FeCo3 in I4/mmm, (100) surface, 3.5 Å film
functional: DFT-HSE06
net magnetization: 2.24 μB per atom

monoclinic AlZn2Ba2(010) surface in C2/m, No. 12, 7.4 Å thick
functional: DFT-PBEsol
work function Φ: 1.96 eV

FeCoGa in I4mm
functional: DFT-PBEsol
a-axis lattice constant: 2.840 angstrom
lattice constant c: 8.579 angstrom

orthorhombic GaNi9Sr2 in Cmmm, No. 65
functional: vdW-DF2
density of states within about 0.4 eV of the Fermi energy: 1.264 states/eV per atom
spin polarization near the Fermi level: -12.51 %
maximum local spin moment: 0.234 Bohr magnetons

tetragonal Nb3TiC2N2 in I4/mmm, No. 139, hafnium incorporated on the niobium sublattice (Hf(Nb)) (next to 2 C and 4 N), 1/12 substitution
functional: DFT-HSE06
substitution energy E_sub: -1.30 eV

triclinic Bi2AuF12 in P-1, No. 2, two-dimensional structure, 2-layer stack
functional: rVV10
remark: doubtful: the cells may differ in a second way, such as a distortion that only some of them made, so their differences needn't come from the stated change
density of states within about 0.2 eV of the Fermi energy: 0.244 states/eV per atom

monoclinic Sn2InPd2RhY3 in Cm, No. 8, neutral antisite palladium on the yttrium sublattice (Pd(Y)) (site 1 of 2), 27-atom supercell, referenced to the pure elements
functional: DFT-r2SCAN
defect formation energy: 2.44 eV

triclinic Al2In6P5As3 in P1, No. 1, neutral indium vacancy (V(In)) (site 2 of 6), 32-atom host supercell
functional: TM
remark: doubtful: the moment doesn't fit the electron count, so bands are partly filled on this k-mesh
net μ_spin per cell: 1.556 Bohr magnetons
maximum local spin moment: 0.238 Bohr magnetons

CsCl-type AuTm in Pm-3m, No. 221
functional: DFT-r2SCAN
density of states within about 0.2 eV of the Fermi energy: 3.940 states/eV per atom
mean Fermi velocity ⟨v_F⟩: 1.132 10⁵ m/s
spin polarization near the Fermi level: -86.09 %
maximum local spin moment: 1.499 Bohr magnetons

hexagonal AlAgO2 in P63/mmc, No. 194
functional: DFT-r2SCAN
electron effective mass m*: 0.52 m0

monoclinic GaNi4Ta(010) surface in C2/m, No. 12, 11.7 Å thick
functional: r2SCAN+rVV10
remark: doubtful: it includes the strain energy of another functional's geometry
surface energy: 2.88 J/m^2

mitrofanovite Pt3Te4, gold incorporated on the platinum sublattice (Au(Pt)) (next to 6 Te), 1/12 substitution
functional: DFT-r2SCAN
a-axis lattice constant: 4.020 angstrom
lattice constant c: 36.77 angstrom
average bond length at the dopant site (6 nearest neighbors): 2.782 angstrom
volume change per atom: 0.100 %

tetragonal Ru2GeSn in P4/mmm, No. 123
functional: MACE-MPA-0 (machine-learned potential)
mean atomic volume: 15.2 Å^3/atom

trigonal PbCoO6At(11-20) surface in P312, No. 149, 5.2 Å thick
functional: DFT-PBEsol
EA: 5.40 eV

orthorhombic SnGa2ZnN4 in Pmm2, No. 25, neutral gallium vacancy (V(Ga)), 32-atom host supercell
functional: DFT-HSE06
calculated energy of the lowest unoccupied state relative to the highest occupied state: 0.616 eV
net μ_spin per cell: 3 Bohr magnetons
maximum local spin moment: 0.696 Bohr magnetons

monoclinic Mg3S2Te in Cm, No. 8
functional: DFT-HSE06
mean atomic volume: 25.9 Å^3/atom

tetragonal VNb4Ge3 in I4/mcm, No. 140
functional: PET-MAD-S 1.6 (machine-learned potential)
lowest Γ-point phonon frequency excluding acoustic modes (imaginary reported as negative): 103.8 cm⁻¹

Ti5Ni3 in P4/mmm, (110) surface, 10.5 Å film
functional: DFT-HSE06
remark: doubtful: it includes the strain energy of another functional's geometry
surface energy: 1.95 J/m^2

tetragonal Au2Nb3 in I4/mmm, No. 139, lanthanum incorporated on the niobium sublattice (La(Nb)) (next to 5 Au and 9 Nb), 1/15 substitution
functional: DFT-r2SCAN
density of states within about 0.4 eV of the Fermi energy: 0.663 states/eV per atom

stannite SnCdCu2Se4
functional: Hartree-Fock
remark: doubtful
calculated maximum gap around the Fermi energy: 6.962 eV
observed: band gap 0.9 eV

TmCo2B2C in I4/mmm
functional: DFT-r2SCAN
calculated E_gap: 0.00 eV

wurtzite BN, indium incorporated on the boron sublattice (In(B)), 1/36 substitution
functional: GW (G₀W₀@r2SCAN)
calculated maximum gap around the Fermi energy: 6.429 eV
calculated energy of the lowest unoccupied state relative to the highest occupied state: 6.429 eV
observed: undoped BN (hexagonal, P63/mmc): band gap 5.9 eV (direct)

tetragonal Ga6Y(101) surface in P4/nbm, No. 125, 9.2 Å thick
functional: DFT (LDA)
density of states within about 0.2 eV of the Fermi energy: 0.427 states/eV per atom

Au2Cu4MgZn in C222
functional: DFT-r2SCAN
density of states within about 0.4 eV of the Fermi energy: 0.278 states/eV per atom
G_H: 36.34 GPa
Young's modulus (Voigt–Reuss–Hill average): 99.93 GPa
alloy formation enthalpy from the I-4m2 parent compounds AuCu2Zn and AuCu2Mg: 5.492 meV/atom
Poisson's ratio (Voigt–Reuss–Hill average): 0.375
speed of sound (longitudinal, polycrystalline): 4.064 km s⁻¹